Computed values

## the gas-phase abstraction Rh(EtCp)(CO)2 + CH3 → Rh(cyclo[C(CHCH3)CHCHCHCH])(CO)2 + CH4
transition-state theory with Eckart tunneling on PW6B95-D3(BJ)//ωB97X-D3(BJ) results
remark: not checked against measurements
log10 of the rate constant in cm³ molecule⁻¹ s⁻¹ (100 °C, high-pressure limit): -16.5
log10 of the rate constant in cm³ molecule⁻¹ s⁻¹ (200 °C, high-pressure limit): -15.9
log10 of the rate constant in cm³ molecule⁻¹ s⁻¹ (300 °C, high-pressure limit): -15.4
log10 of the rate constant in cm³ molecule⁻¹ s⁻¹ (400 °C, high-pressure limit): -15.0